Calculated properties

Within PW91, the (010) orthorhombic MoSi8W3 surface (Cmmm, No. 65) (d_slab = 3.9 Å) (remark: doubtful: it includes the strain energy of another functional's geometry) is found to have a surface energy per unit area of 2.27 J/m². the (001) rocksalt CSi surface (Fm-3m, No. 225) (d_slab = 8.1 Å) was studied in GGA-PBE, where its mean NN distance equals 2.022 Å, its slab thickness between the outermost nuclei equals 6.189 Å and its smallest interatomic separation equals 2.017 Å.